Task: estimate the r2SCAN on HSE06 geometries result for Mg substituting for Hf adjacent to Ta substituting for Hf (Mg_Hf–Ta_Hf) in monoclinic HfO₂ (P2₁/c) (charge 0, spin 1/2, about C1 symmetry, nucleus: O with 3 Hf at 2.03 to 2.15 Å, 2.81 Å from the atom with the most spin) (remark: this charge is never the stable one).
Answer: ¹⁷O nuclear quadrupole coupling e²Qq/h -1.19 MHz and Voronoi spin population of the atom 0.051 electrons

Task: estimate the RPBE on r2SCAN geometries result for substitutional Ca solute on the Ti site at the (0001) deformation fault (I2) in Ti (P6₃/mmc) (remark: not checked against measurements).
Answer: segregation energy at the site closest to the fault plane (negative = bound) -0.150 eV